r2SCAN shifted to the HSE06 gap run on orthorhombic Na2AmO5B (Cmcm, #63) finished: calculated absorption edge offset above E_g = 0.04 eV, absorption threshold for vertical transitions at α = 10 μm⁻¹ = 2.69 eV, direct optical absorption coefficient α at λ = 589 nm = 0.00 per μm, η_max of an ideal 0.5 μm thick solar cell (direct transitions only) = 8.1 %
r2SCAN+rVV10 shifted to the HSE06 gap run on ZnBeTe2 (Pmn21) finished: calculated absorption edge offset above E_g = 0.72 eV, absorption threshold for vertical transitions at α = 10 μm⁻¹ = 3.74 eV, direct optical absorption coefficient α at λ = 589 nm = 0.00 per μm, η_max of an ideal 0.5 μm thick solar cell (direct transitions only) = 1.7 %
r2SCAN shifted to the HSE06 gap run on Ca3C3Se (P-6m2) finished: calculated absorption edge offset above E_g = 0.84 eV, absorption threshold for vertical transitions at α = 10 μm⁻¹ = 2.81 eV, direct optical absorption coefficient α at λ = 589 nm = 0.00 per μm, η_max of an ideal 0.5 μm thick solar cell (direct transitions only) = 4.9 %
r2SCAN shifted to the HSE06 gap+SOC run on Cu2TeCl6 (R-3) finished: calculated absorption edge offset above E_g = 0.15 eV, absorption threshold for vertical transitions at α = 10 μm⁻¹ = 2.58 eV, direct optical absorption coefficient α at λ = 589 nm = 0.00 per μm, η_max of an ideal 0.5 μm thick solar cell (direct transitions only) = 11.9 %